cubic In4 La3 Rh1 in Im-3m / HISS (remark: doubtful: it includes the strain energy of another functional's geometry) / mixing energy relative to RhIn and LaIn in the Pm-3m structure: 382.6 meV atom⁻¹